amorphous In-Ga-Zn oxide (In:Ga:Zn = 2:2:1), O atom (bonded to 2 In and 2 Ga at 1.89 to 2.57 Å), defect-free, quenched sample 2 by DFT-r2SCAN (remark: such values missed their lab check; a learned potential made the glass) => C_Q (e²qQ/h) of ¹⁷O -3.01 MHz, quadrupolar asymmetry 0.83